Q: What does SevenNet-l3i5 (machine-learned potential) give for orthorhombic Y2ScInN4 (space group Cmmm) (remark: without LO-TO splitting)?
A: The highest phonon wavenumber at q = 0 (without LO–TO splitting) is 575 cm⁻¹.

Q: What does PBEsol give for orthorhombic RuWCN (space group Amm2) (remark: without LO-TO splitting)?
A: The highest phonon wavenumber at q = 0 (without LO–TO splitting) is 678 cm⁻¹.

Task: estimate the PBEsol+DMFT result for trigonal BaMgCu2V2O8 (space group P-3).
Answer: max. long-lived d moment (PM state) 0.000 μB and largest instantaneous d-electron local moment 1.498 μB

Q: What does r²SCAN give for Sr2Au2ZnSi5 (space group Amm2) (+1% uniaxial strain along [100])?
A: The frequency of the lowest Γ-point optical mode (negative values denote imaginary frequencies) is 70.67 cm⁻¹.

Q: What does PET-MAD-S 1.6 (machine-learned potential) give for monoclinic Ba2YAg5S6 (space group C2/m)?
A: The E_f is -1.28 eV/atom.

Task: estimate the r²SCAN result for trigonal Ca3SSe2 (space group P-3m1).
Answer: average electron effective mass 0.41 m0

Task: estimate the PBEsol result for MoFe2GaN (space group P4/mmm).
Answer: magnetic moment per atom 0.74 μ_B/atom

Task: estimate the r²SCAN result for Ca2HfTiSb4 (space group P2/m).
Answer: average distance from the Ti site to its 6 nearest neighbors 2.853 angstrom

Task: estimate the LDA result for trigonal ordered Sn0.125Si0.875 (space group P3m1) (+3.6% biaxial strain in the (0001) plane).
Answer: density of states N(E) averaged over approximately EF ± 0.2 eV 0.095 states/eV per atom, strain energy Es 31.03 meV/atom and average in-plane normal stress (+ tensile, − compressive) 6.158 GPa

Task: estimate the MS0 result for monoclinic Sr2LuBiO6 (space group C2/m).
Answer: E_f -2.59 eV/atom

Task: estimate the PBEsol result for tetragonal CrP (space group I4_1md).
Answer: frequency of the lowest Γ-point optical mode (negative values denote imaginary frequencies) 188.4 cm⁻¹

Task: estimate the HSE06 result for tetragonal CaHgZn2Te4 (space group I-4).
Answer: average volume per atom 34.0 Å³ per atom

Task: estimate the PBEsol result for monoclinic ordered Ta0.5Nb0.5V5 (space group C2/m).
Answer: density of states N(E) averaged over approximately EF ± 0.4 eV 1.557 states/eV per atom, shear modulus (VRH average) 40.01 GPa, Young's modulus (Voigt–Reuss–Hill average) 112.3 GPa, largest normal-mode wavenumber at the simulation cell's Brillouin-zone center 267.7 cm⁻¹, ΔH_mix relative to NbV5 (P-3m1) and TaV5 (P-3m1) -0.711 meV/atom and VRH Poisson's ratio 0.403

Task: estimate the HSE06 result for monoclinic NaTlZnS2 (space group C2/m).
Answer: calculated band gap Eg 2.04 eV

Task: estimate the r²SCAN result for TaVTi4Ga2 (space group I4/mmm) (remark: without LO-TO splitting).
Answer: highest phonon wavenumber at q = 0 (without LO–TO splitting) 278 cm⁻¹

Q: What does vdW-DF-cx give for rhombohedral BaGeO (space group R-3m)?
A: The density of states N(E) averaged over approximately EF ± 0.2 eV is 0.435 states/eV per atom.